DFT results

compound	symmetry	method	compression modulus [GPa]
In2GaN3	Pm, no. 6	SOGGA11	147